Computed values

crystal & space group & case & method & result \\
\hline
monoclinic MgTiSiO$_5$ & Cc & electrons & HSE06+SOC & thermoelectric power (TEP) at 600 K with doping of 1e+18 per cubic centimetre -776 μV/K; thermoelectric power (TEP) at 600 K with doping of 1e+19 per cubic centimetre -578 μV/K; thermoelectric power (TEP) at 600 K with doping of 1e+20 per cubic centimetre -381 μV/K; thermoelectric power (TEP) at 600 K with doping of 1e+21 per cubic centimetre -190 μV/K \\
cubic TiRuIrIn & F-43m & holes & HSE06+SOC & thermoelectric power (TEP) at 600 K with doping of 1e+18 per cubic centimetre 77 μV/K; thermoelectric power (TEP) at 600 K with doping of 1e+19 per cubic centimetre 153 μV/K; thermoelectric power (TEP) at 600 K with doping of 1e+20 per cubic centimetre 129 μV/K \\